First-principles data

Formula	Space group	Case	Theory	Density of states within about 0.4 eV of the Fermi energy [states/eV per atom]
TaNbAl6	P4/mmm, no. 123	(1,1) superlattice	DFT (PBEsol)	0.177
UCo2Ni2Sn	Imm2, no. 44	(1,1) superlattice	PBEsol+SOC	1.417